compound  symmetry  system  functional  result  expt.
Ca3Y2SiS4  C2/m, No. 12  neutral S vacancy, S-rich  r2SCAN meta-GGA  formation energy E_f 4.7 eV  -
Ca5Si2Sb  I4/mcm, No. 140  -  r2SCAN meta-GGA  volume 28 A^3/atom  -
RhIr8  I4/mmm, No. 139  -  r2SCAN meta-GGA  shear modulus G 232 GPa; modulus of elasticity in tension 576 GPa  -
Ga2GeSiSe2  R3m, No. 160  -  r2SCAN+rVV10  density 4.68 g cm⁻³; decomposition energy (negative if stable) 5 meV per atom; E_coh 3.84 eV/atom  -
B3AsP2  Cmc21, No. 36  -  HSE06+D3  volume 12 A^3/atom  -
AgCu2Ga3O6  C2/m, No. 12  -  HSE06 hybrid DFT  theoretical minimum vertical gap between the valence and conduction bands 2.27 eV; theoretical band gap with SOC 2.24 eV; density 6.59 g cm⁻³; decomposition energy (negative if stable) 42 meV per atom  -
KTi12Ga3C6O6  P-62m, No. 189  -  r2SCAN meta-GGA  shear modulus G 55 GPa; modulus of elasticity in tension 139 GPa  -
RbCuGeS3  C2/c  -  r2SCAN meta-GGA  formation energy from the elements -0.8 eV/atom  -
beta-SO3  P21/c  -  r2SCAN meta-GGA  formation energy from the elements -1.1 eV/atom  formation enthalpy -105.92 kcal/mol (β, 298 K)
TiSn3O8  Cmmm, No. 65  (010)-oriented surface  r2SCAN meta-GGA  ionization potential 7.8 eV  -
Li3MgNbO5  P-1, No. 2  -  HSE06 hybrid DFT  theoretical minimum vertical gap between the valence and conduction bands 5.59 eV; theoretical band gap with SOC 5.44 eV  -
SrAl2Si3S10  P4/mcc, No. 124  -  r2SCAN+rVV10  formation energy from the elements -1.1 eV/atom  -
Sr8Zn4Ta3SbO20F4  P-1  -  r2SCAN+U, scaled to measurement  Mn²⁺ emission energy (r2SCAN+U) 1.51 eV  -
Rb2Zn3O4  C2/c, No. 15  -  HSE06 hybrid DFT  theoretical minimum vertical gap between the valence and conduction bands 3.14 eV; theoretical band gap with SOC 3.14 eV  -
Zr2N2Po  C2/c  -  r2SCAN meta-GGA  volume 19 A^3/atom  -
TlCl3  C2/m, No. 12  -  r2SCAN+rVV10  theoretical band gap 2.5 eV  -
K2La2Se3  R-3m, No. 166  (0001)-oriented surface  r2SCAN+rVV10  WF 2.8 eV  -
Sc2GaN  P63/mmc, No. 194  -  r2SCAN meta-GGA  volume 16 A^3/atom  -
PbTi3O7  P21/m, No. 11  -  HSE06 hybrid DFT  theoretical minimum vertical gap between the valence and conduction bands 3.79 eV; theoretical band gap with SOC 3.42 eV; density 5.77 g cm⁻³; decomposition energy (negative if stable) -3 meV per atom  density 5790 kg/m³, or 5.79 g/cm³ (monoclinic)
MgZnO2  Pmc21, No. 26  -  r2SCAN+rVV10, averaged at 300 K  mean hole effective mass mh* 2.78 mₑ  -
CuZn2AlTe4  I-42m, No. 121  -  HSE06 hybrid DFT  theoretical band gap 2.3 eV  -
K6Li4Ba5Mg5H30  R-3m, No. 166  -  DD-RSH-CAM with spin-orbit coupling  theoretical difference between the lowest direct and fundamental band gaps (E_dir − Eg) in DD-RSH-CAM 0.43 eV  -
Pt8Al  C2/m, No. 12  (311)-oriented surface  r2SCAN meta-GGA  H2O adsorption energy ΔE_ads in the molecular state from r2SCAN -0.77 eV  -
TaS2Cl2  Fddd, No. 70  -  r2SCAN meta-GGA  density 4.81 g cm⁻³; decomposition energy (negative if stable) 41 meV per atom; E_coh 4.47 eV/atom  -